Computed values

Rb2Zn3Te4 in Ibam; r2SCAN+rVV10; E_form: -0.8 eV per atom
ScNiBN in P4/nmm, no. 129; PBE; volumetric mass density: 5.22 g/cm^3; signed distance to the hull of all other phases (positive above): 24 meV/atom; atomisation energy per atom: 6.20 eV per atom; DOS at E_F: 0.41 per eV per atom